Computed values

| formula | space group | system | experiment | method | remark | result |
|---|---|---|---|---|---|---|
| GeS | - | sheet | - | HSE06@PBE | - | computed band-gap energy 2.36 eV |
| PtSi (platinum silicide) | P6_3mc, hexagonal | - | PtSi (MnP type, Pnma): density = 12.4 g/cm³ | r2SCAN | - | mass density 9.663 g cm⁻³; mean NN distance 2.327 Å; length of lattice vector a 3.572 Å; cell parameter along the c axis 6.941 Å; shortest Pt nearest-neighbor distance 2.327 Å |
| NaLiB2F8 | Amm2, orthorhombic | +1% biaxial strain in the (010) plane, other dimensions held | - | PBEsol | doubtful | directional harmonic mean hole mass ⟨1/mh*⟩⁻¹ 6.223 mₑ |
| trigonal Te | P3121 | +1% biaxial strain in the (0001) plane | - | PET-MAD-S 1.6 (machine-learned potential) | - | lowest zone-center optical phonon frequency (negative if imaginary) 83.92 cm^-1 |
| SnWS2Se2 | P2/m, monoclinic | at 4 GPa | - | r2SCAN+rVV10 | - | near-Fermi-level density of states (DOS, window half-width ≈ 0.2 eV) 0.367 states/eV per atom |
| Fe-Pt-Ni compound Fe2Pt3Ni3 | Pmm2, orthorhombic | +0.8% biaxial strain in the (001) plane | - | EAM (force field) | - | mean atomic volume 12.3 Å^3/atom |
| full-Heusler Co2MnGa | - | at 12 GPa | Co2MnGa (L21, Fm-3m) at ambient pressure: saturation moment per atom = 1.01 μB (spontaneous magnetisation at 4.2 or 5 K) | PBEsol | - | net magnetization 1.01 Bohr magnetons per atom |
| La-Au-Al compound LaAuAl3 | I4mm, tetragonal | - | - | PET-OMat-S (machine-learned potential) | - | mean atomic volume 21.0 Å^3/atom |
| LaAlSi (lanthanum aluminum silicide) | I4_1md, tetragonal | +2.4% biaxial strain in the (001) plane, other dimensions held | - | LDA | - | total energy per atom referenced to zero strain 13.75 meV atom⁻¹; avg. in-plane stress (+ = tension) 4.044 GPa |
| Sc4AlInN6 (scandium aluminum indium nitride) | C2/m, monoclinic | -0.5% uniaxial strain along [010] | - | PBE | - | computed lowest direct band-gap energy E_dir 1.695 eV |
| hexagonal WC | - | on the lattice of WN | - | PET-OMat-S (machine-learned potential) | - | lowest zone-center optical phonon frequency (negative if imaginary) 557.9 cm^-1 |
| AgH2N | I-4 | - | - | PBEsol+SOC | doubtful: the gap is so narrow that the bands may be crossed or inverted | computed lowest direct band-gap energy E_dir 0.090 eV |